First-principles data

When interstitial boron at the Σ = 9 (221)[1-10] symmetrical tilt grain boundary in RuAl with the CsCl structure (one solute atom per 0.80 nm²) is calculated with DFT (PBEsol) (remark: not checked against measurements), the minimum segregation energy over all sites, referenced to an interstitial site in bulk RuAl (negative = attractive) is -1.75 eV.